With DFT-PBEsol, we obtain for Hf6Mo2WPd3 in Cmmm (remark: doubtful: it relaxed to a cell whose proportions differ from the given one's by over 8%) a longitudinal speed of sound in a polycrystal of 4.310 km/s, a transverse speed of sound in a polycrystal of 2.155 km/s and an elastic Debye temperature of 276.2 K. Calculations on Fe2Pt2Al in C2/m with DFT (LDA) yield a density of states within about 0.4 eV of the Fermi level of 0.882 states/eV per atom, a spin polarisation near the Fermi level of -37.36 % and a largest spin moment on one atom of 2.455 μB. Calculations on ZrTi2CuIn2 in I4/mmm with BEEF-vdW yield a formation energy of -0.11 eV per atom. Calculations on Cu2HgTiSSe3 in Cm (+3% shear, axes [001] and [010]) with r2SCAN+SOC yield an energy relative to the unstrained cell of 1.072 meV/atom and a shear stress of 0.510 GPa. With DFT-r2SCAN, we obtain for Ba4SrAu2O8 in I4/mmm a mean electronic relative permittivity of 4.455 and a long-wavelength refractive index (mean over directions) of 2.111. Calculations on BiSb3S4Te2 in Cm with r2SCAN+D3(BJ) (remark: without LO-TO splitting) yield a highest zone-center phonon of 263 cm⁻¹. With DFT-HSE06, we obtain for TlScF6 in R-3 (P = 20 GPa) a computed smallest direct gap of 6.494 eV. Calculations on Zr2AgIn in Cmmm with revTPSS yield a density of states within about 0.2 eV of the Fermi level of 0.892 states/eV per atom and a mean Fermi velocity of 4.376 10⁵ m/s. With optPBE-vdW, we obtain for LiHS in Ama2 a lowest optical phonon at the zone centre (negative if imaginary) of 132.9 cm⁻¹. With DFT-HSE06, we obtain for TaPd2 in Cmcm (remark: doubtful) a density of states within about 0.4 eV of the Fermi level of 0.331 states/eV per atom, a shear modulus (Hill average) of 69.44 GPa, a Young's modulus (Hill average) of 189.1 GPa, a highest zone-centre vibration of the computed cell of 225.3 cm⁻¹, a Poisson's ratio (Hill average) of 0.361 and a longitudinal speed of sound in a polycrystal of 4.804 km/s. Calculations on ZrAu in P4/nmm with DFT-PBEsol yield a density of states within about 0.2 eV of the Fermi level of 0.522 states/eV per atom, a mean Fermi velocity of 4.859 10⁵ m/s, a Drude plasma energy (mean over directions) of 4.553 eV, a Drude plasma energy (in the basal plane) of 4.748 eV, a Drude plasma energy (along c) of 4.136 eV and a resistivity times mean free path, ρλ (mean over directions) of 13.03 10⁻¹⁶ Ω m². Calculations on RbNa2P in R-3m (same cell size and shape as RbNa2As) with AM05 yield a computed band gap of 0.16 eV. With DFT-PBEsol, we obtain for BaPtWO6 in P312 a bulk modulus of 97 GPa. Calculations on Ti2WPt in Fm-3m with DFT-r2SCAN yield a formation energy of -0.57 eV per atom. With DFT-HSE06, we obtain for Pd3In in Pmmn a volume of 16.0 Å³ per atom. Calculations on KInC2O6 in R-3 (+1.6% (0001) biaxial strain) with DFT-PBEsol yield a volume of 13.3 Å³ per atom. Calculations on Ga3SbN3As in P3m1 with MACE-MPA-0 (machine-learned potential) yield a volume of 15.7 Å³ per atom. Calculations on MgTiGa2 in P4/mmm with HSE03 yield a computed band gap of 0.00 eV. Calculations on Cs6Te2SeS in P3 with DFT-PBEsol yield an elastic Debye temperature of 114.0 K. Calculations on Pt3Al in Pm-3m (-1.2% biaxial strain in the (001) plane) with DFT-HSE06 (remark: without LO-TO splitting) yield a highest zone-center phonon of 227 cm⁻¹. Calculations on Sc3InYN5 in Imm2 with DFT-PBEsol (remark: without LO-TO splitting) yield a highest zone-center phonon of 608 cm⁻¹. With PBEsol+U, we obtain for BeCdZn2O4 in R3m a volume of 10.8 Å³ per atom. Calculations on Sn6SiC in P3m1 (+1.5% biaxial strain in the (0001) plane) with DFT (LDA) yield a lowest optical phonon at the zone centre (negative if imaginary) of 30.74 cm⁻¹. With DFT-PBEsol, we obtain for TiNi6In in P4/mmm (same cell size and shape as VNi6In) a density of states within about 0.2 eV of the Fermi level of 0.803 states/eV per atom.